Simulation summary

rSCAN gives SnZnSi2O6 (space group C2/c) a hole mass (harmonic mean over directions) of 3.139 m_e.
PBEsol predicts that Pb2MoWO8 (space group No. 82) (-1% axial strain in the [110] direction) (remark: doubtful) has a hole mass (harmonic mean over directions) of 1.332 m_e.
PBEsol+D3 predicts that ordered ZnTe0.25Se0.75 (space group No. 215) (P = 2 GPa) has a hole mass (harmonic mean over directions) of 0.196 m_e.
r2SCAN+D3(BJ)-ATM gives La2GeSiO7 (space group No. 8) (remark: doubtful) a hole mass (harmonic mean over directions) of 1.651 m_e.
LDA predicts that W2Mo2Se3Te5 (space group No. 156) has a hole mass (harmonic mean over directions) of 0.730 m_e.
PBEsol gives ZrSiO4 (space group No. 3) (remark: doubtful) a hole mass (harmonic mean over directions) of 2.257 m_e.
PBEsol predicts that Sr2CaMoO6 (space group No. 225) (P = 4.5 GPa) (remark: doubtful) has a hole mass (harmonic mean over directions) of 1.538 m_e.
PBE predicts that Pb2BiNbO6 (space group No. 38) (under biaxial strain of -1% in the (010) plane) has a hole mass (harmonic mean over directions) of 0.731 m_e, an energy relative to the unstrained cell of 0.837 meV/atom and a mean in-plane stress, positive in tension of -0.742 GPa.
optB88-vdW gives TaNbO5 (space group Pm) (remark: doubtful) a hole mass (harmonic mean over directions) of 2.210 m_e.
PBE+D4 predicts that Na4SrSe2F2 (space group No. 123) (remark: doubtful) has a hole mass (harmonic mean over directions) of 1.370 m_e.
r²SCAN gives Mg3Pb3Zn2S8 (space group No. 12) a hole mass (harmonic mean over directions) of 0.384 m_e.
r²SCAN predicts that ordered Sn1.5Ge1.5N4 (space group No. 5) (+1% axial strain in the [100] direction) (remark: doubtful) has a hole mass (harmonic mean over directions) of 1.531 m_e.